First-principles data

Ag2 Ge1 Mg1 O4 (space group Pc)
functional: DD-r2SCANH with spin-orbit coupling
excess of the smallest direct bandgap over the fundamental bandgap at the DD-r2SCANH level: 0.12 eV

ZnAl2S4 (space group Fd-3m)
functional: DD-r2SCANH with spin-orbit coupling
excess of the smallest direct bandgap over the fundamental bandgap at the DD-r2SCANH level: 0.00 eV

Br4 I3 Ta3 Te1 (space group P3m1)
functional: DD-r2SCANH with spin-orbit coupling
excess of the smallest direct bandgap over the fundamental bandgap at the DD-r2SCANH level: 0.02 eV

CuHg2AlS4 (space group I-4)
functional: DD-r2SCANH with spin-orbit coupling
excess of the smallest direct bandgap over the fundamental bandgap at the DD-r2SCANH level: 0.00 eV

Ge1 O3 Sr1 (space group P-1)
functional: DD-r2SCANH with spin-orbit coupling
excess of the smallest direct bandgap over the fundamental bandgap at the DD-r2SCANH level: 0.00 eV

B2 In1 O6 Y1 (space group R-3)
functional: DD-r2SCANH with spin-orbit coupling
excess of the smallest direct bandgap over the fundamental bandgap at the DD-r2SCANH level: 0.46 eV

LiAlTe2 (space group I-42d)
functional: DD-r2SCANH with spin-orbit coupling
excess of the smallest direct bandgap over the fundamental bandgap at the DD-r2SCANH level: 0.00 eV

B2 Ca1 O6 Pb1 (space group R-3)
functional: DD-r2SCANH with spin-orbit coupling
excess of the smallest direct bandgap over the fundamental bandgap at the DD-r2SCANH level: 0.58 eV

Pb1 Tb2 Te4 (space group P2/m)
functional: DD-r2SCANH
remark: 4f levels left out
excess of the smallest direct bandgap over the fundamental bandgap at the DD-r2SCANH level: 0.03 eV

Aurivillius-phase SrBi2Nb2O9 (space group Cmc21)
functional: DD-r2SCANH with spin-orbit coupling
excess of the smallest direct bandgap over the fundamental bandgap at the DD-r2SCANH level: 0.00 eV

Mg2V2O7 (space group C2/c)
functional: DD-r2SCANH
excess of the smallest direct bandgap over the fundamental bandgap at the DD-r2SCANH level: 0.12 eV

Cd3 O5 Si1 (space group P4/nmm)
functional: DD-r2SCANH with spin-orbit coupling
excess of the smallest direct bandgap over the fundamental bandgap at the DD-r2SCANH level: 0.00 eV

Br8 Mg3 Na2 (space group R-3m)
functional: DD-r2SCANH with spin-orbit coupling
excess of the smallest direct bandgap over the fundamental bandgap at the DD-r2SCANH level: 0.08 eV

SrPbBi2TiNb2O12 (space group I4mm)
functional: DD-r2SCANH with spin-orbit coupling
excess of the smallest direct bandgap over the fundamental bandgap at the DD-r2SCANH level: 0.78 eV

CdZn2Te3 (space group Imm2)
functional: DD-r2SCANH with spin-orbit coupling
excess of the smallest direct bandgap over the fundamental bandgap at the DD-r2SCANH level: 0.00 eV

Be3 Te4 Zn1 (space group I-42m)
functional: DD-r2SCANH with spin-orbit coupling
excess of the smallest direct bandgap over the fundamental bandgap at the DD-r2SCANH level: 0.00 eV

Ba3ZnB5O10(PO4) (space group Pmn21)
functional: DD-r2SCANH with spin-orbit coupling
excess of the smallest direct bandgap over the fundamental bandgap at the DD-r2SCANH level: 0.04 eV

Ho1 K1 Se2 (space group R-3m)
functional: DD-r2SCANH
remark: 4f levels left out
excess of the smallest direct bandgap over the fundamental bandgap at the DD-r2SCANH level: 0.93 eV

wurtzite-derived Zn2PN3
functional: DD-r2SCANH with spin-orbit coupling
excess of the smallest direct bandgap over the fundamental bandgap at the DD-r2SCANH level: 0.79 eV

In1 S3 Sc1 (space group I41/amd)
functional: DD-r2SCANH with spin-orbit coupling
excess of the smallest direct bandgap over the fundamental bandgap at the DD-r2SCANH level: 0.00 eV

Cd2Sn2AsP3 (space group C2)
functional: DD-r2SCANH with spin-orbit coupling
excess of the smallest direct bandgap over the fundamental bandgap at the DD-r2SCANH level: 0.00 eV

In1 Nb3 O9 (space group Cc)
functional: DD-r2SCANH with spin-orbit coupling
excess of the smallest direct bandgap over the fundamental bandgap at the DD-r2SCANH level: 0.00 eV

Cu1 In1 S5 Zn3 (space group C2221)
functional: DD-r2SCANH with spin-orbit coupling
excess of the smallest direct bandgap over the fundamental bandgap at the DD-r2SCANH level: 0.00 eV

Ag2 B1 In1 Se4 (space group I-4)
functional: DD-r2SCANH with spin-orbit coupling
excess of the smallest direct bandgap over the fundamental bandgap at the DD-r2SCANH level: 0.06 eV

LiNbO3-type MgSnO3
functional: DD-r2SCANH with spin-orbit coupling
excess of the smallest direct bandgap over the fundamental bandgap at the DD-r2SCANH level: 0.12 eV

Al1 Ga2 N3 (space group Cmc21)
functional: DD-r2SCANH with spin-orbit coupling
excess of the smallest direct bandgap over the fundamental bandgap at the DD-r2SCANH level: 0.00 eV

K1 La1 Na1 Nb1 O5 (space group P4/nmm)
functional: DD-r2SCANH with spin-orbit coupling
excess of the smallest direct bandgap over the fundamental bandgap at the DD-r2SCANH level: 0.06 eV

CuAu-I ordered In0.5Ga0.5As (space group P-4m2)
functional: DD-r2SCANH with spin-orbit coupling
excess of the smallest direct bandgap over the fundamental bandgap at the DD-r2SCANH level: 0.00 eV

Ba2CdTe3 (space group Pnma)
functional: DD-r2SCANH with spin-orbit coupling
excess of the smallest direct bandgap over the fundamental bandgap at the DD-r2SCANH level: 0.00 eV

ordered Mg0.2Zn0.8Se (space group P3m1)
functional: DD-r2SCANH with spin-orbit coupling
excess of the smallest direct bandgap over the fundamental bandgap at the DD-r2SCANH level: 0.00 eV

chalcopyrite BeSiAs2
functional: DD-r2SCANH with spin-orbit coupling
excess of the smallest direct bandgap over the fundamental bandgap at the DD-r2SCANH level: 0.02 eV

As3 Mg2 P1 Si2 (space group C2)
functional: DD-r2SCANH with spin-orbit coupling
excess of the smallest direct bandgap over the fundamental bandgap at the DD-r2SCANH level: 0.00 eV